Simulation summary

DFT (PBEsol) run on hexagonal Ta₂Nb₂MoP₅ in No. 187, neutral Moᵢ, 30-atom simulation cell finished: near-Fermi-level density of states (DOS, window half-width ≈ 0.4 eV) = 0.419 states/eV per atom
WC run on cubic Mg₃Au₄Sn in No. 229 finished: near-Fermi-level density of states (DOS, window half-width ≈ 0.4 eV) = 0.291 states/eV per atom